DFT results

With PBEsol on r2SCAN geometries, we obtain for a Pd_i center in TiSi2 (titanium silicide) [No. 63] (remark: not checked against measurements) a solution energy (against bulk Pd) of 1.66 eV. Calculations on interstitial Mg in NbSi2 [P6222] with PBEsol on r2SCAN geometries (remark: not checked against measurements; it pushes an atom of Si off its site) yield a solution energy (against bulk Mg) of 4.64 eV. With optB86b-vdW on r2SCAN geometries, we obtain for an Ag_Pt center in Pt-Al compound PtAl2 [No. 225] (rich limits from the elemental reference phases or the onset of spontaneous vacancy formation, neglecting secondary compound phases) (remark: not checked against measurements) a solution energy (Pt-rich, Ag from bulk Ag) of 2.51 eV and a solution energy (Al-rich, Ag from bulk Ag) of -0.14 eV. With r2SCAN+rVV10 on r2SCAN geometries, we obtain for interstitially incorporated Ag in amorphous HfSiO4 (in charge state +2, EF = (E_VBM + E_CBM)/2, averaged over the most favourable site per cell) (remark: not checked against measurements; a learned potential made the glass) a solution energy (against bulk Ag) of 2.85 eV and a solution energy (against a free Ag atom) of -0.33 eV. With optB86b-vdW on r2SCAN geometries, we obtain for a Zn_C center in Ta2AlC (tantalum aluminum carbide) [No. 194] (remark: not checked against measurements) a solution energy (against bulk Zn and diamond) of 5.36 eV. Calculations on a Hf_Ru center in RuSi (ruthenium silicide) [No. 221] (rich limits from the elemental reference phases or the onset of spontaneous vacancy formation, neglecting secondary compound phases) with RPBE on r2SCAN geometries (remark: not checked against measurements; may not be converged with the cell's size) yield a solution energy (Ru-rich, Hf from bulk Hf) of 1.51 eV and a solution energy (Si-rich, Hf from bulk Hf) of 1.04 eV. Calculations on a Ru_Mo center in Mo3Si (molybdenum silicide) [No. 223] (rich limits from the elemental reference phases or the onset of spontaneous vacancy formation, neglecting secondary compound phases) with RPBE on r2SCAN geometries (remark: not checked against measurements) yield a solution energy (Mo-rich, Ru from bulk Ru) of 0.50 eV and a solution energy (Si-rich, Ru from bulk Ru) of 0.09 eV. Calculations on an extra Li atom in amorphous Ti47N33O20 (relaxed from the largest voids, mean over sites) with PBEsol on r2SCAN geometries (remark: not checked against measurements; a learned potential made the glass) yield a solution energy (against bulk Li) of -0.81 eV. With optB86b-vdW on r2SCAN geometries, we obtain for a Re_V center in VN (vanadium nitride) [No. 187] (rich limits from the elemental reference phases or the onset of spontaneous vacancy formation, neglecting secondary compound phases) (remark: not checked against measurements) a solution energy (V-rich, Re from bulk Re) of 2.10 eV and a solution energy (N-rich, Re from bulk Re) of -0.63 eV. Calculations on a Fe_i center in TiB2 (titanium boride) [No. 191] with optB86b-vdW on r2SCAN geometries (remark: not checked against measurements; may not be converged with the cell's size) yield a solution energy (against bulk Fe) of 7.39 eV. Calculations on Pd on Mo's site in MoN [Pnma] (rich limits set by the pure elements or spontaneous vacancies, ignoring other compounds) with RPBE on r2SCAN geometries (remark: not checked against measurements; the perfect host can distort, which makes this less sure) yield a solution energy (Mo-rich, Pd from bulk Pd) of 2.73 eV and a solution energy (N-rich, Pd from bulk Pd) of 2.29 eV. With rev-vdW-DF2 on r2SCAN+rVV10 geometries, we obtain for one N2 molecule in vitreous Y2O3 (deepest energy well in a single cell, centered 1.41 Å from the closest atom of the undisturbed matrix, with a closest contact of 2.51 Å between N and O) (remark: not checked against measurements; a learned potential made the glass; bonds of the glass change; counted from a lower form of the glass) a solution energy (from the free gas, negative if bound) of 0.33 eV. With RPBE on rescaled r2SCAN geometries, we obtain for Cl at a vacancy trap on the Ir sublattice of IrO2 (iridium oxide) [No. 136] (Cl adjacent to 4 O, relative to the defect-free crystal and gas-phase Cl2, pure Ir as reservoir for the removed Ir) (remark: not checked against measurements) a solution energy (without zero-point energy) of 5.20 eV and a solution energy (with zero-point energy from r2SCAN) of 5.23 eV. With PBEsol on r2SCAN geometries, we obtain for Re on Si's site in TiSi [Pnma] (rich limits set by the pure elements or spontaneous vacancies, ignoring other compounds) (remark: not checked against measurements) a solution energy (Ti-rich, Re from bulk Re) of 0.94 eV and a solution energy (Si-rich, Re from bulk Re) of 2.65 eV. With RPBE on r2SCAN geometries, we obtain for Rh on C's site in WC [P-6m2] (rich limits set by the pure elements or spontaneous vacancies, ignoring other compounds) (remark: not checked against measurements) a solution energy (W-rich, Rh from bulk Rh) of 6.85 eV and a solution energy (C-rich, Rh from bulk Rh) of 7.26 eV. Calculations on C at a vacancy trap on the Ta sublattice of TaN (tantalum nitride) [No. 189] (the lowest of the inequivalent Ta sites, C next to 1 N, host N displaced off the lattice sites, including the vacancy's formation, C taken from CH4 with release of H2, removed Ta referred to the pure element) with r2SCAN+rVV10 on rescaled r2SCAN geometries (remark: not checked against measurements; a site further from the vacancy may bind it more) yield a solution energy (without zero-point energy) of 7.28 eV and a solution energy (with zero-point energy from r2SCAN) of 6.74 eV. Calculations on a Be_Nb center in Nb-Al compound NbAl3 [No. 139] with optB86b-vdW on r2SCAN geometries (remark: not checked against measurements) yield a solution energy (against bulk Be and bulk Nb) of 3.55 eV. Calculations on a Mg_Ir center in IrSi (iridium silicide) [No. 62] with PBEsol on r2SCAN geometries (remark: not checked against measurements) yield a solution energy (against bulk Mg and bulk Ir) of 0.81 eV. With PBEsol on rescaled r2SCAN geometries, we obtain for F at a vacancy trap on the B sublattice of NbB2 (niobium boride) [No. 191] (F coordination: 1 B, incl. E_f(V_B) vs. elemental B, F source: F2 gas) (remark: not checked against measurements; the real crystal is probably full of vacancies, unlike this ideal one) a solution energy (without zero-point energy) of 1.65 eV and a solution energy (with zero-point energy from r2SCAN) of 1.70 eV. Calculations on Au on P's site in MoP [P-6m2] with PBEsol on r2SCAN geometries (remark: not checked against measurements) yield a solution energy (against bulk Au and bulk P) of 3.57 eV. Calculations on one Ar atom in silicon-rich hydrogenated amorphous silicon nitride (SiN:H) with 13% H (modelled as Si52N56H16) (at one cell's lowest site, centred 2.47 Å from the nearest atom of the undisturbed glass, closest contact Ar to H 2.62 Å) with PBE0-D3(BJ) on r2SCAN+rVV10 geometries (remark: not checked against measurements; the glass is a bond-switching model) yield a solution energy (from the free gas, negative if bound) of -0.02 eV. With r2SCAN, we obtain for C at a vacancy trap on the W sublattice of WSi2 (tungsten silicide) [No. 139] (vacancy creation plus C insertion beside 5 Si, CH4 dissociating to supply C and give off H2, removed W at the pure element's chemical potential) (remark: not checked against measurements; vacancy energies converge slowly with the cell's size in this crystal) a solution energy (without zero-point energy) of 7.36 eV and a solution energy (with zero-point energy) of 6.81 eV. Calculations on a Fe_i center in Pd2Si (palladium silicide) [No. 189] with optB86b-vdW on r2SCAN geometries (remark: not checked against measurements) yield a solution energy (against bulk Fe) of 1.01 eV. With PBE0-D3(BJ) on r2SCAN+rVV10 geometries, we obtain for one HCl molecule in vitreous TiSi2O6 (deepest energy well in a single cell, centered 2.96 Å from the closest atom of the undisturbed matrix, with a closest contact of 2.02 Å between H and O) (remark: not checked against measurements; a learned potential made the glass; for the intact gas, which may also react with the glass) a solution energy (from the free gas, negative if bound) of -0.47 eV.